r²SCAN predicts that SrY₃Ru in Pmma has a quadrupole coupling size (Ru) of 113 MHz and a highest NQR line (Ru) of 33.6 MHz.